DFT results

crystal; symmetry; system; functional; remark; surface energy [J/m²]
MgPd₅Zn₂; I4/mmm, no. 139; (100) surface plane, 6.1 Å film; vdW-DF-C09; doubtful: it includes the strain energy of another functional's geometry; 1.93
Ti₅RhPd₄; P4/mmm, no. 123; (101) surface plane, 8.4 Å film; PET-OMat-S (machine-learned potential); -; 1.88